Calculated properties

Formula, Space group, Case, Method, Remark, Result
LaMoO3, "Pnma, No. 62", temperature: 300, Boltzmann equation in r2SCAN+U, without scattering by spins, "mean phonon thermal conductivity κph at 300 K calculated using r2SCAN with a Hubbard U correction 5.44 W/m-K; lowest directional κL at 300 K (r2SCAN+U, phonon BTE) 5.14 W/m-K; ratio of κph along the most conductive direction to that along the least conductive (300 K, Boltzmann equation, r²SCAN+U) 1.11"
BaCaNb2O6, "R32, No. 155", -, r2SCAN, -, net magnetization 0.00 μ_B/atom
beryllium silicon nitride, "Pca21, No. 29", (010) surface plane, r2SCAN+rVV10, -, surface energy 2.82 J/m2
K2Ge2Se3, "C2/m, No. 12", -, r2SCAN+rVV10, -, G 8 GPa; E 21 GPa